DFT results

formula & space group & system & functional & result \\
\hline
HfPtSe$_4$ & P2/m, monoclinic & under biaxial strain of +1% in the (100) plane & PBE+D3(BJ) & cell parameter a 5.839 Å; cell parameter along the b axis 3.778 Å; c lattice constant 6.162 Å; crystal density 8.428 g/cm3; average nearest-neighbor distance 2.578 Å; shortest Hf nearest-neighbour distance 2.656 Å \\
TiP & P-6m2, hexagonal & - & PBEsol & net spin moment 0.36 μB/atom \\